Simulation summary

- Hf$_{2}$NbCr$_{2}$C$_{5}$ (space group R3m): PBEsol a-axis lattice constant 3.135 Å, c-axis length 36.62 Å